DFT results

CuAgSb2Se4 (space group Pmn2_1), keeping the CuAgSb2S4 lattice
functional: DFT-r2SCAN
electron effective mass: 0.38 m0

magnesium tin selenide Mg2SnSe4 (space group Fd-3m), (001) in-plane biaxial strain of -0.8%
functional: TPSS
calculated E_gap: 0.00 eV

Cu2GeS2Te (space group Imm2)
functional: rVV10
remark: doubtful: the gap is so narrow that the bands may be crossed or inverted
calculated E_gap: 0.13 eV

KAg2BiCl6 (space group R-3)
functional: PET-MAD-S 1.6 (machine-learned potential)
volume: 31.0 Å^3/atom